First-principles data

Rb<sub>2</sub>PdAsP [P2<sub>1</sub>/m, monoclinic], -2.4% biaxial strain in the (001) plane / r2SCAN (remark: without LO-TO splitting) / highest-frequency Γ mode without LO–TO splitting: 408 cm⁻¹
Ti<sub>2</sub>NbAl<sub>3</sub> [P-6m2, hexagonal] / PBEsol (remark: without LO-TO splitting) / highest-frequency Γ mode without LO–TO splitting: 342 cm⁻¹
BeMgCd<sub>2</sub>Te<sub>4</sub> [P-42m, tetragonal], +0.8% biaxial strain in the (001) plane / PBEsol (remark: without LO-TO splitting) / highest-frequency Γ mode without LO–TO splitting: 407 cm⁻¹
SrMg<sub>2</sub>InSn [I4mm, tetragonal], +3.6% shear strain between [110] and [001] / r2SCAN (remark: without LO-TO splitting) / highest-frequency Γ mode without LO–TO splitting: 236 cm⁻¹